PBEsol predicts that the (100) surface of Na2AgCl3 (Immm) (7.9 Å film) has an E_vac − E_CBM of 3.31 eV.
r²SCAN gives the (010) surface of niobium telluride Nb₂Te₃ (P2₁/m) (3.6 Å thin film) an E_vac − E_CBM of 4.57 eV.